Computed values

With DD-r²SCAN, we obtain for Zn-site Li (LiZn) in IGZO (P2/m, #10) (cation-ordered cell, M = 2 μB at charge +1, M = 1 μB at charge 0) (remark: such values missed their lab check) an effective phonon energy (charge +1, along the +1/0 configuration coordinate) of 29 meV, a relaxation energy (charge 0, from the geometry of charge +1) of 1.33 eV, a Huang Rhys factor (charge 0, from the geometry of charge +1) of 36, an effective phonon energy (charge 0, along the +1/0 configuration coordinate) of 33 meV and an emission width at 0 K (electron capture at charge +1) of 0.54 eV.
With DD-r²SCAN, we obtain for Hf-site Ti (TiHf) in o-hafnium oxide (Pca2<sub>1</sub>, #29) (spin-polarized, total moment 2 μB at charge state +2 and 1 μB at charge state +1) (remark: the same atoms are lower as another defect; such values missed their lab check) an effective phonon energy (charge +2, along the +2/+1 configuration coordinate) of 26 meV, a relaxation energy (charge +1, from the geometry of charge +2) of 1.39 eV, a Huang Rhys factor (charge +1, from the geometry of charge +2) of 43, an effective phonon energy (charge +1, along the +2/+1 configuration coordinate) of 28 meV and an emission width at 0 K (electron capture at charge +2) of 0.53 eV.